Computed values

With VASP (PBEsol with hybrid band edges), we obtain for GeSi alloy (Si fraction: 25%, dopant: In, doping level: 10^19.45/cm³, growth temperature: 900 °C) a log₁₀ of the free-hole density nh in cm⁻³ of 19.45, a log₁₀(compensating charge density/cm⁻³) of 13.66 and a log10 of the solid solubility limit in atoms/cm³ of 19.07.
Calculations on GaP, doped with 10^16.9 cm⁻³ Zn, grown at 800 °C with anion share 0.5 with VASP (PBEsol with hybrid band edges) yield a log₁₀ of the free-hole density nh in cm⁻³ of 16.88, a log₁₀(compensating charge density/cm⁻³) of 13.08 and a supersaturation expressed as a chemical potential difference of -0.972 eV.
With VASP (PBEsol with hybrid band edges), we obtain for GaSe:Zn ([Zn] = 10^17.5 cm⁻³, growth temperature 700 °C, anion share 1) a log₁₀ of the free-hole density nh in cm⁻³ of 15.73, a log10 of the solid solubility limit in atoms/cm³ of 17.24 and a supersaturation expressed as a chemical potential difference of 0.0948 eV.
Calculations on CuGaSe2 grown at 600 °C (anion share 1, Cu share 0.8) with Be at a doping level of 10^18 cm⁻³ with VASP (PBEsol with hybrid band edges) yield a log₁₀ of the free-hole density nh in cm⁻³ of 17.57, a log₁₀(compensating charge density/cm⁻³) of 20.04, a log10 of the solid solubility limit in atoms/cm³ of 20.51 and a supersaturation expressed as a chemical potential difference of -0.449 eV.
With HSE (33% exchange) defect energies with mass action, we obtain for CdTe:Li ([Li] = 10^16.75 cm⁻³, growth temperature 1000 °C, anion share 0.8) a log₁₀ of the free-hole density nh in cm⁻³ of 17.51, a log10 of the solid solubility limit in atoms/cm³ of 21.22 and a supersaturation expressed as a chemical potential difference of -1.19 eV.
Calculations on GaAs, doped with 10^19.91 cm⁻³ Be, grown at 520 °C with anion share 0.6 with our DFT code (r2SCAN) yield a log₁₀ of the free-hole density nh in cm⁻³ of 19.91, an EA − EV of 0.0202 eV, a log₁₀(compensating charge density/cm⁻³) of 12.54 and a supersaturation expressed as a chemical potential difference of -0.201 eV.
Calculations on GaSb, doped with 10^19.7 cm⁻³ Zn, grown at 700 °C with anion share 0.5 and 10^−2.5 bar of hydrogen, annealed at 375 °C with VASP (PBEsol) yield a log₁₀ of the free-hole density nh in cm⁻³ of 19.78, a log₁₀(compensating charge density/cm⁻³) of 15.17, a log10 of the solid solubility limit in atoms/cm³ of 20.69 and a supersaturation expressed as a chemical potential difference of -0.589 eV.
Calculations on GeSi alloy (Si fraction: 40%, dopant: B, doping level: 10^17.2/cm³, growth temperature: 900 °C) with VASP (PBEsol with hybrid band edges) yield a log₁₀ of the free-hole density nh in cm⁻³ of 17.18 and a supersaturation expressed as a chemical potential difference of -0.605 eV.
With HSE06 defect energies in mass action, we obtain for Al-doped 4H-SiC (10^20.1 cm⁻³) grown at 2200 °C with an anion share of 1 a log₁₀ of the free-hole density nh in cm⁻³ of 19.06, a log10 of the solid solubility limit in atoms/cm³ of 20.30 and a supersaturation expressed as a chemical potential difference of -0.189 eV.
With HSE (33% exact exchange) defect energies in mass action, we obtain for GaAs doped to 10^19.65 cm⁻³ with zinc, grown at 900 °C in 10^−1 bar of hydrogen with the anion chemical potential a fraction 0.5 of the way from the anion-poor to the anion-rich limit, and subsequently annealed at 400 °C a log₁₀ of the free-hole density nh in cm⁻³ of 19.65, a log₁₀(compensating charge density/cm⁻³) of 16.05, a log10 of the solid solubility limit in atoms/cm³ of 20.09 and a supersaturation expressed as a chemical potential difference of -0.221 eV.
With VASP (PBEsol), we obtain for ZnTe:Na ([Na] = 10^17 cm⁻³, growth temperature 600 °C, anion share 0.9) a log₁₀ of the free-hole density nh in cm⁻³ of 18.27, an EA − EV of 0.0447 eV, a log₁₀(compensating charge density/cm⁻³) of 14.23 and a supersaturation expressed as a chemical potential difference of -0.221 eV.
With VASP (PBEsol with hybrid band edges), we obtain for a diamond (C) crystal grown at a temperature of 1700 °C with 10^19.7 boron atoms per cubic centimeter a log₁₀ of the free-hole density nh in cm⁻³ of 17.65, an EA − EV of 0.382 eV and a supersaturation expressed as a chemical potential difference of -0.0437 eV.
Calculations on GaSb:Si ([Si] = 10^20.38 cm⁻³, growth temperature 700 °C, anion share 0) with VASP (PBEsol) yield a log₁₀ of the free-hole density nh in cm⁻³ of 20.38 and a supersaturation expressed as a chemical potential difference of -0.0411 eV.
Calculations on CuI–20% CuBr solid solution with 10^15 cm⁻³ Zn doping, grown at 200 °C (anion share 0.92) with VASP (PBEsol with hybrid band edges) yield a log₁₀ of the free-hole density nh in cm⁻³ of 18.60 and a log₁₀(compensating charge density/cm⁻³) of 16.69.
With our DFT code (r2SCAN), we obtain for WSe2–30% WS2 solid solution with 10^19.7 cm⁻³ Ta doping, grown at 950 °C (anion share 0.7) a log₁₀ of the free-hole density nh in cm⁻³ of 19.51 and a supersaturation expressed as a chemical potential difference of -0.654 eV.
With VASP (PBEsol), we obtain for WS2–5% MoS2 solid solution with 10^20.46 cm⁻³ Nb doping, grown at 900 °C (anion share 0.7) a log₁₀ of the free-hole density nh in cm⁻³ of 20.46 and a supersaturation expressed as a chemical potential difference of -0.195 eV.
With VASP (PBEsol), we obtain for GaSb:Cd ([Cd] = 10^19 cm⁻³, growth temperature 550 °C, anion share 0.5) a log₁₀ of the free-hole density nh in cm⁻³ of 19.37, a log₁₀(compensating charge density/cm⁻³) of 13.61 and a supersaturation expressed as a chemical potential difference of -0.384 eV.
With our DFT code (r2SCAN), we obtain for Ge with 10% Si, doped with 10^20.11 cm⁻³ Ga, grown at 600 °C a log₁₀ of the free-hole density nh in cm⁻³ of 20.11 and a supersaturation expressed as a chemical potential difference of -0.376 eV.
With our DFT code (r2SCAN), we obtain for InSe:Cd ([Cd] = 10^17.1 cm⁻³, growth temperature 650 °C, anion share 1) a log₁₀ of the free-hole density nh in cm⁻³ of 17.03, a log₁₀(compensating charge density/cm⁻³) of 14.8, a log10 of the solid solubility limit in atoms/cm³ of 17.59 and a supersaturation expressed as a chemical potential difference of -0.0990 eV.
Calculations on the 4H polytype of SiC containing 10^17.8 Al dopant atoms/cm³ after 1500 °C growth in a 10^−1 bar hydrogen ambient with anion share 0.5 followed by annealing at 1200 °C with VASP (PBEsol) (remark: hydrogen from H2 or its compound with the anion, whichever gives it the lower chemical potential) yield a log₁₀ of the free-hole density nh in cm⁻³ of 17.31, a log₁₀(compensating charge density/cm⁻³) of 12.35 and a supersaturation expressed as a chemical potential difference of -1.13 eV.
With VASP (PBEsol with hybrid band edges), we obtain for MoS2, doped with 10^20.7 cm⁻³ Nb, grown at 700 °C with anion share 0.6 a log₁₀ of the free-hole density nh in cm⁻³ of 20.70, a log10 of the solid solubility limit in atoms/cm³ of 20.24 and a supersaturation expressed as a chemical potential difference of 0.440 eV.
With VASP (PBEsol with hybrid band edges), we obtain for WSe2:Nb ([Nb] = 10^20.7 cm⁻³, growth temperature 600 °C, anion share 0.15) a log₁₀ of the free-hole density nh in cm⁻³ of 20.70, an EA − EV of 0.139 eV and a supersaturation expressed as a chemical potential difference of 0.205 eV.
With our DFT code (r2SCAN), we obtain for GaSb–10% AlSb solid solution with 10^19 cm⁻³ Cd doping, grown at 525 °C (anion share 0.45) a log₁₀ of the free-hole density nh in cm⁻³ of 19.00 and a supersaturation expressed as a chemical potential difference of -0.343 eV.
With HSE (33% exact exchange) defect energies with mass action, we obtain for zinc-doped CuInSe2 containing 30 mol% CuGaSe2, with a dopant concentration of 10^20.4 cm⁻³, grown at 900 °C with anion and copper shares of 1 and 1 respectively a log₁₀ of the free-hole density nh in cm⁻³ of 19.94, a log10 of the solid solubility limit in atoms/cm³ of 21.01 and a supersaturation expressed as a chemical potential difference of -0.147 eV.